First-principles data

| compound | functional | dTS(ad–Se), shortest, lowest-barrier hop [Å] | zTS − z_top(clean) for the lowest-barrier hop [Å] | Bader charge at the transition state of the lowest-barrier hop [e] | absolute value of the Hirshfeld-projected spin moment on the adatom, easiest-hop TS [μB] |
|---|---|---|---|---|---|
| a single Co adatom on monolayer WSe2 under 3% of biaxial tension | r2SCAN+rVV10 | 2.38 | 1.59 | 0.34 | 2.45 |